Simulation summary

Crystal; Space group; Case; Method; Remark; E_vac − E_VBM [eV]
WSe2; -; two-dimensional structure; r2SCAN+rVV10; -; 5.36
BAlN2(100) surface; Pmn21, no. 31; 9.9 Å film; PBE0@PBE; -; 6.35
InGaAsSb(100) surface; Pmm2, no. 25; 15.3 Å film; DFT-LDA; -; 4.66
Sb4Se3Te3; Pm; sheet, 1 layer; PBEsol+D3; doubtful; 5.31